Computed values

| formula | system | functional | remark | result |
|---|---|---|---|---|
| diamond(100)-(2×1), with one H on each dimer atom, after adsorbing 2.0 O per nm² | removal of one surface atom as CH(g), 1.01 nm² cell | RPBE//r²SCAN+rVV10 | not checked against measurements; a rebuilt layer, which a real surface needn't reach; an upper bound | energy cost of removal at the easiest site found, with any ligands abstracted from the surface 7.74 eV |
| amorphous indium-gallium oxide (1:2 In:Ga) | O atom (bonded to 3 Ga; 3.20 Å from the defect) at interstitial H (charge -1; as a hydroxyl; nearest metals Ga at 2.5 Å, Ga at 2.5 Å, Ga at 2.5 Å, Ga at 2.6 Å and In at 2.8 Å) | HSE06 on r²SCAN geometries | such values missed their lab check; a learned potential made the glass; metals trap two of the electrons, and in HSE06 such forms are almost never as stable as charge +1; includes a lasting rearrangement of the glass | electric quadrupole coupling constant C_Q of the O-17 nucleus 7.26 MHz |
| bare (001) surface of monoclinic HfO$_2$ | surface Hf atom (bonded to 6 O, and to F of the adsorbate; 1.2 Å below the adsorbate-free surface's top heavy atom) beside reacted MoF6 (split into F4Mo (on Hf and O) and 2 × F (on Hf)), θ = 0.95 nm⁻² | PBEsol ΔSCF on r²SCAN+rVV10 geometries | its lab check passed, but had no case like this; the surface is metastable, as it has a lower form; other products may be lower; less sure for a transition metal in a compound | ΔE$_B$(Hf 4f7/2) relative to the substrate line 0.40 eV |
| β-phase Si$_3$N$_4$ (0001) surface with areal densities of 6.0 NH$_2$/nm² and 6.0 NH/nm² | band of the Ru-C stretch of CH bonded to two C and Ru (2 modes per cell) at the reacting site after the step N-H* + RuCp2 → N-Ru(C5H5)* + CpH, cell area 1.5 nm² | rev-vdW-DF2 | such values missed their lab check in r2SCAN+rVV10; the product may have lower forms; less sure, as it couples to atoms that were held | intensity-weighted average harmonic wavenumber 440 cm⁻¹ |
| Pbcn-phase HfO$_2$ with Sc substituting 6.25% of the cations, compensated by O vacancies at 1.56% of O sites | epitaxially strained to the (111) plane of the polar phase at +3% biaxial strain, in its own lowest-energy orientation, single Hf$_{30}$Sc$_2$O$_{63}$ SQS | r²SCAN | not checked against measurements | smallest pseudocubic lattice constant 5.015 Å; intermediate pseudocubic lattice constant 5.221 Å; maximum pseudocubic lattice parameter 5.561 Å |
| 4H-silicon carbide | defect pair of Mg substituting for Si and a Si-site vacancy, Si(k) and Si(k) sites, total magnetization 1 μ_B (q = -1) and 2 μ_B (q = -2), metastable structure at q = -2 | DD-r²SCAN | the same atoms are lower as another defect; may be a broken-symmetry spin state; the spin is unsure; the pair isn't bound at some charges | mass-weighted structural difference ΔQ = (Σ m$_i$ ΔR_i²)^½ between charge states -1 and -2 3.80 amu^½ Å; largest shift in atomic position between the relaxed -1 and -2 charge states 0.80 Å |
| Hf$_{0.5}$Zr$_{0.5}$O$_2$ on SiO$_2$/Si(001) | Zr atom (bonded to 6 O at 1.98 to 2.21 Å; 4.4 Å from the defect's centre; 4.9 Å into the amorphous Hf0.5Zr0.5O2 from the SiO2/Hf0.5Zr0.5O2 interface nearest the channel's upper face) at interstitial H (charge +1; 4.9 Å into the amorphous Hf0.5Zr0.5O2 from the SiO2/Hf0.5Zr0.5O2 interface nearest the channel's upper face) in a stack | HSE06 ΔSCF | atoms' shifts narrowly missed their lab check; one small model of the interface; a final state kept from drawing electrons into an empty level | E$_B$ − ⟨E$_B$⟩ for Zr 3d (average taken inside the amorphous Hf$_{0.5}$Zr$_{0.5}$O$_2$ without the defect) 0.03 eV |
| CO adsorbed on the Mo(110) surface precovered with 6.2 × 10^14 I atoms/cm² | surface cell area 1.12 nm² | rev-vdW-DF2 | - | nearest-neighbour C_ads–Mo_surf distance 2.01 Å; C-O bond length of the adsorbed species 1.18 Å |
| m-zirconia | C substituting for O, O site, CN = 4 (Zr), d$_{avg}$ = 2.21 Å, M = 1 μB (q = -1), 0 μB (q = -2) | r²SCAN | one charge is never the lowest (negative U); such barriers missed their lab check, and real ones can be far lower | classical thermal barrier for electron capture from the 1D configuration-coordinate model, starting charge state -1 0.42 eV; electron capture barrier from Marcus theory (initial charge state -1) 0.41 eV |
| gas-phase protolytic ligand exchange Si(CH$_3$)$_2$(N(CH$_3$)$_2$)(OCH$_3$) + CH$_3$OH → Si(CH$_3$)(N(CH$_3$)$_2$)(OCH$_3$)$_2$ + CH$_4$ | - | ωB97X-D3(BJ) | - | length of the newly formed Si–O bond in the first product 1.65 Å; first-product Mayer bond order for the newly created Si–O bond 1.16; first product's Hirshfeld charge on silicon 0.49 e; H-C bond length in the second product (bond formed by the reaction) 1.10 Å; MBO of the newly formed H–C bond in product 2 1.00 |
| AlN(10$\bar{1}$0) surface with every topmost Al capped by one NH$_2$ and every topmost N by one H | surface N atom (bonded to 2 H and Al, and to Mo of the adsorbate; donating an H bond to N; level with the adsorbate-free surface's top heavy atom) beside intact adsorbed MoO2Cl2, θ = 1.08 nm⁻² | r²SCAN ΔSCF on r²SCAN+rVV10 geometries | its lab check passed, but had no case like this | BE(N 1s) relative to E$_{vac}$ of the surface prior to adsorption (single-line experimental calibration) 402.66 eV; ΔE$_B$(N 1s) relative to the substrate line 1.80 eV; initial-state contribution to the N 1s core-level shift relative to the substrate peak 1.11 eV; N 1s XPS shift due to final-state effects, measured from the substrate's own peak 0.69 eV |
| reaction 5 Ti(CH3)Cl3(g) + 21/2 SiH3CH3(g) → Ti5Si3(s) + 15/2 SiH2Cl2(g) + 1/2 H2(g) + 31/2 CH4(g) | - | optB88-vdW//rev-vdW-DF2 | this method missed its lab check, putting depositions too far uphill | reaction energy without zero-point or thermal corrections -5.30 eV; Gibbs free energy of reaction at 200 °C and 1 bar partial pressure of each gas -7.62 eV; Gibbs free energy of reaction at 300 °C and 1 bar partial pressure of each gas -8.28 eV; Gibbs free energy of reaction at 400 °C and 1 bar partial pressure of each gas -8.92 eV |